Computed values

crystal, space group, system, theory, remark, result
α-alumina, -, "Zr–Ga defect pair (Zr_{Al}–Ga_{Al}), charge 0, spin 1/2, about C1 symmetry, nucleus: Zr with 6 O at 2.00 to 2.19 Å, part of the defect and with the most spin", DD-PBE0 on HSE06 geometries, not checked against measurements; this charge is never the stable one, ⁹¹Zr nuclear quadrupole coupling constant (NQCC) -48.0 MHz
amorphous Ga-Zn oxide (Ga:Zn = 1:1), -, "Ga atom (bonded to 5 O at 1.86 to 2.04 Å), defect-free, quenched sample 7", DFT (r2SCAN), such values missed their lab check; a learned potential made the glass, gallium-71 quadrupolar coupling C_Q -11.8 MHz; quadrupole asymmetry parameter η 0.75
"Hf0.5Zr0.5O2:Sc,Cl (P21/c monoclinic) with 6.25% cation-site Sc and 3.12% anion-site Cl", -, "fully relaxed, single Hf15Zr15Sc2O62Cl2 SQS", hybrid DFT (HSE06), -, "average low-frequency dielectric constant at constant strain 18.7; lowest principal low-frequency permittivity at constant strain, electronic plus ionic 15.9; intermediate principal value of the clamped static dielectric tensor 19.6; highest principal static relative permittivity at constant strain 20.7"
gallium phosphide (GaP), "F-43m, No. 216", "In_Ga at the Ga core of the Lomer edge dislocation, Burgers vector 1/2⟨110⟩, line along ⟨110⟩, glide plane (001), core structure: 5/7 ring, one defect per 15.4 Å of line", HSE06 on r²SCAN geometries, not checked against measurements; the crystal between the cell's cores is strongly sheared, "thermodynamically stable defect charge state at the core, midgap Fermi level 0.00 e; most stable charge state in the bulk with the Fermi level at mid-gap 0.00 e"
dissociation of adsorbed SiH3CH3 into SiH2CH3* and H* on Si-terminated TaSi2(10-12) bearing 7.9 CH3 per nm², -, supercell area of 1.53 nm², harmonic transition-state theory on rev-vdW-DF2, "this method missed its lab check on clean surfaces' barriers; the surface itself rearranges; the layer rearranges into a lower form than its reference; an adsorbed state may be short-lived; the layer has a lower arrangement that the search missed; counts from the reactant's rearranged layer; the top may be too high, as its layer is in a higher form than the reactant's; only an estimate, as no saddle converged", log10 of the forward rate constant in s⁻¹ at 200 °C 10.1; log10 of the forward rate constant in s⁻¹ at 300 °C 10.6; log10 of the forward rate constant in s⁻¹ at 400 °C 10.9
RC for the gas-phase protolysis AlH(CH3)2 + CH3CH(CH3)OH → AlH(CH3CH(CH3)O)(CH3) + CH4, -, calculated as a singlet, ωB97X-D3(BJ), -, ΔS with respect to the free reactants at 298 K and 1 bar -175.1 J/(mol K); total Hirshfeld charge of the reactant 1 fragment -0.30 e
indium phosphide (InP), "F-43m, No. 216", "Cu_In at the P core of the 30° Shockley partial dislocation, Burgers vector 1/6⟨112⟩, line along ⟨110⟩, glide plane (111), core structure: glide set, with its core atoms paired along the line, one defect per 16.7 Å of line", DFT (r2SCAN), "not checked against measurements; includes the potential of a charged line, which depends on the cell", "ε(-1/-2) − E_VBM,bulk at the core 0.69 eV"
wurtzite GaN, P63mc, "Pb on Ga's site, charge -1, no free-carrier scattering, 1e20 defects/cm³, averaged over directions", PBEsol (partly with r²SCAN force constants) + T-matrix and Boltzmann transport, the same calculation in r2SCAN missed its lab check on dopants that give free carriers; the defect's scattering is probably a little low, suppression of the phonon thermal conductivity at room temperature 68 %; defect contribution to the thermal resistivity at room temperature 9.4 m K/kW
amorphous In-Ga-Zn oxide (In:Ga:Zn = 1:4:1), -, "Ga atom (bonded to 4 O; 2.98 Å from the defect) at an O vacancy (charge +2; the missing O was bonded to 3 Ga; nearest metals Ga at 1.6 Å, Ga at 2.3 Å, Ga at 3.0 Å, Ga at 3.2 Å and Ga at 3.3 Å)", HSE06 on r²SCAN geometries, such values missed their lab check; a learned potential made the glass; includes a lasting rearrangement of the glass, gallium-71 quadrupolar coupling C_Q 25.9 MHz
an O vacancy near the interface of SiO2 on Ge(001), -, "0.7 Å into the amorphous SiO2 from interface 2, at a site bonded to 1 Ge + 1 Si", hybrid DFT (HSE06), one site in one model; one charge is only metastable; this method missed its lab check, "defect level for the vertical transition from charge +2 to +1, measured from the germanium valence band edge 0.22 eV; energy gained by relaxing the defect in charge state +1 from the geometry of charge state +2 0.52 eV; offset ΔQ of the potential energy minima in the configuration coordinate diagram, +2/+1 5.1 amu^½ Å"
amorphous In-Ga-Zn oxide (In:Ga:Zn = 10:1:1), -, "In atom (bonded to 5 O; to 6 O without the defect; 2.39 Å from the defect) at an O vacancy (charge +2; the missing O was bonded to 2 In and 1 Zn; nearest metals In at 2.4 Å, Zn at 2.5 Å, In at 2.6 Å, In at 3.3 Å and In at 3.6 Å)", DFT (r2SCAN), "such values missed their lab check, which had only other elements; a learned potential made the glass; the structure isn't a minimum in HSE06; includes a lasting rearrangement of the glass", ¹¹⁵In nuclear quadrupole coupling constant (C_Q) 187 MHz; quadrupole asymmetry parameter η 0.36
reaction MoCp2* → Mo(cyclo[CCHCHCHCH])(Cp)* + H* on Mo/Si-terminated tetragonal MoSi2(110), -, -, harmonic transition-state theory on rev-vdW-DF2, "this method missed its lab check on barriers; an adsorbate's ring lies on the surface, and has nearly left its metal", "log10 k_b (s⁻¹ per site, unit coverages) at 300 °C 7.3"